First-principles data

## MoO2(acac)2 adsorbed on Mo(110) precovered with 24.0 B per nm², 1.75 nm² cell, acac: acetylacetonate
RPBE//rev-vdW-DF2 results
remark: the same calculation in rev-vdW-DF2 missed its lab check on clean surfaces; a ligand has nearly left the adsorbed molecule; the search may have missed a lower arrangement of the layer
binding energy to the surface (negative if bound): -1.21 eV

## AlMe2Cl adsorbed on fluorinated monoclinic ZrO2(001), with 7.5 bridging F per nm², coverage 0.93 per nm², intact
ωB97M-V//r²SCAN+rVV10 results
remark: not checked against measurements; counts from the monomer, though the vapour can be largely dimers
ΔE_ads (negative means binding): -2.09 eV

## Co(CO)₃(NO) on (2×1) Si₀.₅Ge₀.₅(100) with the dimer dangling bonds saturated by hydrogen, one H per dimer atom, undissociated, 0.82 molecules/nm²
ωB97M-V//r²SCAN+rVV10 results
remark: not checked against measurements; one random arrangement of the alloy
ΔE_ads (negative means binding): -0.40 eV

## NH3 adsorbed on Ge(111), with one H on each top Ge atom, coverage 0.80 per nm², intact
rev-vdW-DF2//r²SCAN+rVV10 results
remark: not checked against measurements
ΔE_ads (negative means binding): -0.13 eV

## EtSH adsorbed on α-quartz SiO2(0001) with 9.7 geminal silanols per nm², coverage 0.70 per nm², intact
rev-vdW-DF2//r²SCAN+rVV10 results
remark: the same calculation in r2SCAN+rVV10 missed its lab check
ΔE_ads (negative means binding): -0.39 eV

## Co(0001) with adsorbed CH₃NCH₂
rev-vdW-DF2 results
remark: this method missed its lab check
binding energy to the surface (negative if bound): -1.50 eV
formation energy (gas-phase references: CH₄, NH₃, H₂): 1.61 eV

## trifluoroacetylacetone (enol) adsorbed on amorphous HfO2 with 6.7 OH per nm², undissociated, 0.84 molecules/nm²
r²SCAN+rVV10 results
remark: not checked against measurements; one small patch, and a learned potential made the glass; at best metastable, as a reacted form is lower in r2SCAN+rVV10
ΔE_ads (negative means binding): -1.33 eV

## EtCOOH adsorbed on bare anatase TiO2(101), undissociated, 0.86 molecules/nm²
r²SCAN+rVV10 results
ΔE_ads (negative means binding): -1.46 eV

## N₂ on (010)-oriented NiSi with a mixed Ni/Si terminating layer (crystal axes chosen so that b < a < c)
optB88-vdW//rev-vdW-DF2 results
remark: the same calculation in rev-vdW-DF2 missed its lab check
binding energy to the surface (negative if bound): -0.34 eV
E_f (vs. NH₃(g), H₂(g)): 1.20 eV

## H2O adsorbed on fluorinated bixbyite Y2O3(111), with 3.1 bridging F per nm², coverage 0.52 per nm², intact
r²SCAN+rVV10 results
remark: not checked against measurements
ΔE_ads (negative means binding): -1.10 eV

## BH2Cl adsorbed on Rh(111)
rev-vdW-DF2 results
remark: this method missed its lab check; some starts fell apart, so it may be short-lived
binding energy to the surface (negative if bound): -2.28 eV
formation energy (gas-phase references: BH₃, HCl, H₂): -3.23 eV

## H2S adsorbed on Si(111), with one Cl on each top Si atom, coverage 0.87 per nm², intact
HSE06-D3//r²SCAN+rVV10 results
remark: not checked against measurements
ΔE_ads (negative means binding): -0.17 eV

## H₂* on ScSi(010) (Sc/Si termination, cell with c < a < b)
optB88-vdW//rev-vdW-DF2 results
remark: the same calculation in rev-vdW-DF2 missed its lab check
binding energy to the surface (negative if bound): -0.22 eV

## SiCl₄ on amorphous Si₃N₄ with fluorine at 4.3 per nm² and NH at 4.3 per nm², undissociated, 0.86 molecules/nm²
HSE06-D3//r²SCAN+rVV10 results
remark: not checked against measurements; one small patch, and a learned potential made the glass; the surface is metastable, as it has a lower form
ΔE_ads (negative means binding): -0.60 eV

## adsorbed InCl₃ on clean NiAl(110), undissociated, 1.08 molecules/nm²
rev-vdW-DF2 results
remark: the same calculation in r2SCAN+rVV10 missed its lab check; counts from the monomer, though the vapour can be largely dimers
ΔE_ads (negative means binding): -2.44 eV

## N₂O(ad) on a Ru(0001) slab preloaded with 1.9 C5H4Et groups per nm², lateral cell area: 1.59 nm²
RPBE//rev-vdW-DF2 results
remark: the same calculation in rev-vdW-DF2 missed its lab check on clean surfaces
binding energy to the surface (negative if bound): -0.08 eV